Computed values

| crystal | symmetry | system | theory | remark | result |
|---|---|---|---|---|---|
| KLaO2 | P63/mmc | on the lattice of KYO2 | mBJ | doubtful | electron effective mass 4.59 m₀ |
| KLi2InF6 | R-3 | - | r2SCAN meta-GGA | doubtful | hole conductivity effective mass (directional harmonic mean) 4.857 m₀ |
| orthorhombic SiS2 | Ibam | -1% uniaxial strain along [001] | LC-ωPBE | - | computed energy band gap 9.15 eV |
| RuRhNi2Cu8 | I4/mmm | - | MACE-MPA-0 (machine-learned potential) | - | V/N 12.2 Å^3/atom |